When FeCo2Ga4 (I4/mmm, No. 139) (+1.2% biaxial strain in the (001) plane) is calculated with PBEsol, the atomic volume is 12.9 Å³/atom.
When guanajuatite (Bi2Se3) (+1.5% biaxial strain in the (001) plane, other dimensions held) is calculated with r2SCAN, the mean nearest-neighbour distance is 2.768 angstrom, the shortest Se nearest-neighbour distance is 2.707 angstrom and the largest Se–ligand distance in the first coordination shell is 3.247 angstrom.
When Pb3MgS4 (P4/mmm) is calculated with r2SCAN, the atomic volume is 24.8 Å³/atom.
When PbHgSe2 (Pnma, No. 62) is calculated with LDA (remark: doubtful: it includes the strain energy of another functional's geometry), the formation energy from the elements is -0.28 eV per atom.
We ran r2SCAN on Fe5Co2Ni (I4/mmm, No. 139) (+2% biaxial strain in the (001) plane) and found that its net spin moment is 2.37 μB/atom.
When CH3SiNO (Pnma, No. 62) (at 4 GPa) is calculated with evGW0@r²SCAN, the computed bandgap energy is 8.93 eV.
We ran r²SCAN+D3(BJ)-ATM on C6H4BrNO (P2_1/c, No. 14) (at 2 GPa) and found that its electron effective mass is 3.78 m₀.
We ran r²SCAN+rVV10 on Rh2RuAl4 (R3m, No. 160) (+2% biaxial strain in the (0001) plane, other dimensions held) (remark: doubtful: the average over energy may be far from the value at the Fermi level itself, and can even change the other way) and found that its density of states N(E) averaged over approximately E_F ± 0.2 eV is 0.663 states/eV per atom.
When LaRuGe (P4/nmm, No. 129) is calculated with HSE06, the computed bandgap energy is 0.00 eV.
We ran LDA on AlB3As4 (R3m, No. 160) (on the lattice of AlB3P4) and found that its density of states N(E) averaged over approximately E_F ± 0.2 eV is 0.099 states/eV per atom.
We ran GAM on MgZnV2O6 (Amm2) (spins up-up-down) and found that its net spin moment is 0.07 μB/atom.
We ran HSE06+D3 on LiCaCl3 (Cmc21) (+2.25% shear strain between [001] and [010]) and found that its mean nearest-neighbour distance is 2.459 angstrom, its shortest Cl nearest-neighbour distance is 2.349 angstrom and its largest Cl–ligand distance in the first coordination shell is 2.769 angstrom.
When ScBiGa2O6 (P-3, No. 147) is calculated with r2SCAN, the atomic volume is 12.1 Å³/atom.
When CaZnGe2O6 (R-3, No. 148) is calculated with MACE-MPA-0 (machine-learned potential), the B_0 is 105 GPa.
When Ba3NiN2O (P4/mmm, No. 123) is calculated with SevenNet-l3i5 (machine-learned potential), the atomic volume is 22.2 Å³/atom.
We ran PET-MAD-S 1.6 (machine-learned potential) on Sn2Se (P63/mmc) and found that its atomic volume is 26.7 Å³/atom.